Calculated properties

crystal	space group	case	method	remark	result
amorphous Al2O3 with 7.2 OH per nm²	-	surface O atom (bonded to Al, and to W of the adsorbate; 0.5 Å below the adsorbate-free surface's top heavy atom) beside the adsorbed product of the step O-H* + WF6 → O-WF5* + HF, coverage 0.90 per nm²	PBEsol ΔSCF on r2SCAN+rVV10 geometries	its lab check passed, but had no case like this; one small patch, and a learned potential made the glass; the surface is metastable, as it has a lower form; the product may have lower forms	O 1s binding energy (referenced to the vacuum level of the adsorbate-free surface, calibrated to one measured line) 537.06 eV; O 1s CLS relative to the substrate component 1.02 eV
conversion of adsorbed Ru(acac)2(CO)2 into adsorbed Ru(acac)2(CO) plus adsorbed CO on Ru(10-15) covered beforehand with 5.9 Si per nm²	-	1.69 nm² cell, acac: acetylacetonate	rev-vdW-DF2	this method missed its lab check on clean surfaces' barriers	activation energy from the adsorbed reactant 0.01 eV; E_TS − E(gas-phase reactant) -1.86 eV
CdTe (F-43m) with Br replacing 6.25% of the Te atoms (9.0×10²⁰ cm⁻³)	-	neutral dopants in a periodic supercell, lattice constants fixed at the undoped r2SCAN+rVV10 values, without SOC	LAK on r2SCAN geometries	not checked against measurements; the sampled k-points may miss some valleys	penetration of the Fermi level into the conduction band of the impurity-free host with as many electrons in a uniform positive background 1.094 eV
tetragonal rutile tin dioxide	-	Fe substituting for Sn, q = -1, S = 5/2, without phonon–carrier scattering, n_def = 1×10²⁰ cm⁻³	r2SCAN + T-matrix and Boltzmann transport	this method missed its lab check on dopants that give free carriers; the defect's scattering is probably a little low; leaves out scattering by the defect's spin or reorientation	average phonon-defect scattering rate at 1.5 THz 0.37 ns⁻¹; average phonon-defect scattering rate at 2 THz 1.1 ns⁻¹; average phonon-defect scattering rate at 3 THz 7.3 ns⁻¹; average phonon-defect scattering rate at 4 THz 25 ns⁻¹; average phonon-defect scattering rate at 6 THz 16 ns⁻¹; average phonon-defect scattering rate at 8 THz 20 ns⁻¹
Zn_Zr in a-ZrB2	-	average over sites	RPBE on r2SCAN geometries	not checked against measurements; a learned potential made the glass	substitutional defect formation energy (bulk Zn and bulk Zr reservoirs) 2.52 eV
monoclinic hafnium oxide	No. 14	Cu–Ca defect pair (Cu_{i}–Ca_{Hf}), ground-state structure at each charge state q	DFT-HSE06	not checked against measurements	transition level ε(0/-) measured from the VBM 3.07 eV; shift per unit pressure of the (0/-1) defect level measured from the valence band edge, E_T − E_V 9 meV/GPa; d(E_C − E_T)/dp, 0/-1 level -8 meV/GPa
pristine Si0.5Ge0.5(100) in the p(2×2) asymmetric-dimer configuration	-	one impact of a neutral 50 eV Ar atom, 75° off-normal incidence, trajectory 1.37 Å from Ge 1.4 Å beneath the top and 1.78 Å from Si 0.9 Å beneath the top, 0 K substrate	r2SCAN molecular dynamics	not checked against measurements; the error in the total energy is over a tenth of the energy lost; one trajectory, not a mean	kinetic energy of the reflected argon atom 47.57 eV; fraction of incident energy retained by the reflected Ar 95.1 %
gaseous NbF5(NCMe)	-	name: (acetonitrile)pentafluoroniobium	G0W0@ωB97X-D3(BJ)//ωB97X-D3(BJ)	not checked against measurements	BE of occupied level 7 (levels counted from the highest, degeneracies grouped) 16.4 eV; BE of occupied level 8 (levels counted from the highest, degeneracies grouped) 17.0 eV; BE of occupied level 9 (levels counted from the highest, degeneracies grouped) 17.5 eV; BE of occupied level 10 (levels counted from the highest, degeneracies grouped) 17.5 eV; BE of occupied level 11 (levels counted from the highest, degeneracies grouped) 19.0 eV; BE of occupied level 12 (levels counted from the highest, degeneracies grouped) 26.5 eV
elementary step AlCl* → Al* + Cl* on the mixed Al/Rh-terminated RhAl(110) surface bearing 7.9 pre-adsorbed P per nm²	-	1.01 nm² of surface per periodic cell	harmonic transition-state theory on optB88-vdW//rev-vdW-DF2	the same calculation in rev-vdW-DF2 missed its lab check on clean surfaces' barriers; the layer has a lower arrangement that the search missed; the barrier may be too high, as the path starts above the reactants' lowest state; the surface itself rearranges; counts from the reactant's rearranged layer; the top may be too high, as its layer is in a higher form than the reactant's; the search may have missed a lower arrangement of the layer	log10 of the reactive sticking coefficient at 300 °C -2.6
isolated Y adatom on the bare MgO(100) surface	-	-	rev-vdW-DF2	the same calculation in r2SCAN+rVV10 missed its lab check on metal adatoms	energy change on adsorbing an isolated atom on the surface (negative if bound) -1.762 eV
platinum dialuminide (PtAl2)	No. 225	S at an interstitial site, most stable, S-for-Pt kick-out, S surrounded by 8 Al, host Pt relaxed off lattice sites, reservoir S2(g)	RPBE on rescaled r2SCAN geometries	not checked against measurements; the lowest interstitial has a host atom off its site, which may take a high barrier to reach; in the undisturbed crystal it would dissolve less, bind to vacancies much more strongly and perhaps move faster	dissolution energy neglecting zero-point vibrations -0.35 eV; ΔE_sol (with r2SCAN ZPE correction) -0.34 eV
amorphous Ta2O5 with 4.7 OH per nm²	-	etch step *Ta + *OH + HI(g) → *Ta-I + H2O(g) (HI turning OH into H2O), at a site with one Ta that starts bonded to O at 1.86, O at 1.90, O at 1.93, O at 1.97, O at 2.16 and O at 2.17 Å, 1.27 nm² cell	r2SCAN+rVV10	one patch of a glass that a learned potential made; the saddle covers only a later part of the step; the surface is metastable, as it has a lower form	Ta-I distance at the transition state (a bond that the reaction forms) 3.45 Å; O-H distance at the transition state (a bond that the reaction forms) 0.98 Å; scissile I–H bond length in the transition structure 2.40 angstrom; scissile O–Ta bond length in the transition structure 2.26 angstrom
amorphous In-Zn-O with In:Zn = 1:2	-	Zn atom (bonded to 4 O; to 5 O without the defect; 2.87 Å from the defect) at an O vacancy with one H 2.9 Å away (charge -1; as H on metal; the missing O was bonded to 1 In and 3 Zn; the metals nearest to the vacant site are Zn at 1.5 Å, Zn at 1.6 Å, Zn at 1.9 Å, In at 2.7 Å and In at 2.9 Å)	DFT-r2SCAN	not checked against measurements; a learned potential made the glass; metals trap two of the electrons, and in HSE06 such forms are almost never as stable as charge +1; without the cell's charged background, about 0.2 eV higher per unit of positive charge; with the core hole its sign may differ	initial-state contribution to the Zn 1s binding energy shift from the average over Zn atoms in the defect-free film 0.07 eV; change in the atom's initial-state Zn 1s binding energy on introducing the defect 0.10 eV
β-gallium oxide	No. 12	Mg–In defect pair (Mg_{Ga}–In_{Ga}), charge 0, spin 1/2, on the Ga site with 6 O at a mean 2.00 Å and the Ga site with 6 O at a mean 2.00 Å, about C1 symmetry, nucleus: O with 2 Ga at 1.80 to 1.82 Å and 1 Mg at 1.97 Å, 2.87 Å from the atom with the most spin	DFT-HSE06	-	¹⁷O A-tensor eigenvalue of smallest magnitude 0.11 MHz; oxygen-17 hyperfine interaction tensor eigenvalue with the middle absolute value 0.27 MHz; largest-magnitude principal value of the ¹⁷O hyperfine tensor -15.3 MHz; A_iso^core(¹⁷O) 4.07 MHz
solid Cr(C10H9)2 (C10H9 has SMILES Cc1cc2cccc[c-]2c1)	-	molecular crystal, space group P21/c, 2 formula units per primitive cell	r2SCAN-D4//rev-vdW-DF2	the same calculation in rev-vdW-DF2 missed its lab check on differences between like compounds; melting and decomposition are ignored; this method overstates metal-organics' vapor pressures, on average over tenfold	decimal logarithm of the saturated vapour pressure in Pa at 25 °C -2.3; decimal logarithm of the saturated vapour pressure in Pa at 100 °C 1.5; decimal logarithm of the saturated vapour pressure in Pa at 150 °C 3.3; decimal logarithm of the saturated vapour pressure in Pa at 200 °C 4.7; temperature for a sublimation pressure of 1 Torr 389 K
aluminum nitride (AlN)	No. 216	pure shear stress on the (111) plane in the [1-10] direction	DFT-r2SCAN	-	Al-N bond length (most elongated bond of this type) under a shear strain of 17.5% 1.904 angstrom; Al-N bond length (most elongated bond of this type) under a shear strain of 21% 1.909 angstrom; Al-N bond length (most elongated bond of this type) under a shear strain of 24.5% 1.914 angstrom; Al-N bond length (most elongated bond of this type) under a shear strain of 28% 1.919 angstrom; Al-N bond length (most elongated bond of this type) under a shear strain of 30.2% 1.922 angstrom; Al-N bond length (most elongated bond of this type) under a shear strain of 31.5% 1.923 angstrom
InSb (F-43m) with C on 1.56% of the Sb sites (2.3×10²⁰ cm⁻³)	-	periodic array of neutral dopants, at the undoped r2SCAN+rVV10 lattice, no spin-orbit coupling	LAK on r2SCAN geometries	not checked against measurements	change in energy on doping of the lowest level arising from the conduction band edge splitting -0.132 eV; spectral weight of the lowest level of the split conduction band edge 86 %; shift of the second-lowest split CBM level upon doping 0.477 eV; CB-edge spectral weight in the 2nd-lowest split level 10 %
cubic Y2O3	Ia-3	Co on Y's site, on the Y site with 6 O neighbours at a mean 2.28 Å, net spin 5 μB at charge +3 and 6 μB at charge +2	DFT-r2SCAN	the same atoms are lower as another defect; may be a broken-symmetry spin state; the spin is unsure; one charge would lose its carrier to a band	configuration coordinate displacement ΔQ for the +3/+2 transition 2.82 amu^½ Å; maximum atomic displacement between charge states +3 and +2 0.39 angstrom
silicon (Si)	-	Ni–In defect pair (Ni_{i}–In_{Si}), total magnetic moment 1 μB for q = 0 and 0 μB for q = -1, metastable configuration at q = -1	r2SCAN + one-dimensional multiphonon theory with HSE06 coupling	other routes probably dominate; depends on where the coupling is taken; such values missed their lab check badly, and real capture can be far faster	electron capture cross-section σ_n at room temperature via direct multiphonon emission, defect charge q = 0 before capture 1e-18 cm²
a-In–Ga–Zn–O with cation ratio In:Ga:Zn = 3:2:1	-	O atom (of a hydroxyl; neighbours Zn at 2.03 Å (which has 3 O), In at 2.23 Å (6 O); H at 0.985 Å; 0.98 Å from the defect) at interstitial H (charge +1; as a hydroxyl; nearest metals Zn at 2.4 Å, In at 2.6 Å, Zn at 2.8 Å, Ga at 3.2 Å and Ga at 3.4 Å), spectral broadening 1 eV, measured ZnO peak used as the energy calibration standard	r2SCAN with half a core hole	not checked against measurements; a learned potential made the glass	σ_peak (O K-edge absorption, 1st of 3 peaks) 0.77 Mb; X-ray absorption cross-section σ at the 2nd of 3 O K-edge peaks 1.29 Mb; peak absorption cross section σ_peak at the oxygen K edge (3rd peak out of 3) 0.51 Mb
ScAl	Pm-3m	Cu migration by the vacancy mechanism, on Al's site, paired with a vacancy of Al	RPBE on r2SCAN geometries	not checked against measurements; the whole cell distorts, so it may depend on the cell's size; activation energies built on it missed their lab check	migration barrier in all three dimensions 2.37 eV; E_saddle,max (solute hops) − E_min (solute–vacancy pair) 2.37 eV
m-HfO2(001)/a-SiO2 heterostructure	-	Si atom (bonded to 3 O at 1.62 to 1.66 Å and 1 Si at 2.36 Å; 1.6 Å from the defect's centre; 2.9 Å into the amorphous SiO2 from the interface) at an O vacancy (charge 0; 2.0 Å into the amorphous SiO2 from the interface) in a stack	PBEsol ΔSCF on HSE06 geometries	atoms' shifts narrowly missed their lab check; one small model of the interface; the frozen core made Si's shifts 12% too large in test molecules	core-level shift (CLS) of Si 2p from its mean binding energy inside the pristine (defect-free) amorphous SiO2 -1.39 eV; Si 2p core-level shift in the initial-state approximation, relative to the average for atoms inside the amorphous SiO2 in the absence of the defect -0.70 eV; core-hole screening part of the silicon 2p XPS peak shift from the mean position inside the defect-free amorphous SiO2 layer -0.69 eV
surface step SiIOC(CH3)(CHC(CH3)(O))* → acac* + SiI* on the Co/Si-terminated CoSi2(110) surface	-	acac: acetylacetonate	rev-vdW-DF2	the saddle has no imaginary mode on a rigid slab; the surface itself rearranges; the barrier may be too low, as DFT didn't follow the whole path	TS O···Si distance (bond cleavage) 2.52 angstrom; transition-state net Bader charge of the adsorbate -2.00 e; change in forward activation energy on including zero-point energy -0.01 eV
gaseous Cu(hfac)2	-	name: bis(hexafluoroacetylacetonato)copper	B2GP-PLYP-D3(BJ)//ωB97X-D3(BJ)	not checked against measurements; a ground state's spin is unsure	adiabatic ionization energy (AIE) 9.68 eV